{"formula": "m-hafnium oxide", "case": "Ag interstitial, net spin 1 μB at charge 0 and 0 μB at charge -1", "xc": "HISS", "remark": "one charge is never the lowest (negative U); one vibration describes it poorly; such barriers missed their lab check, and real ones can be far lower", "classical e⁻ capture barrier (CCD curve crossing, q_initial = 0) [eV]": 0.00, "Marcus barrier for electron capture in charge state 0 [eV]": 0.00}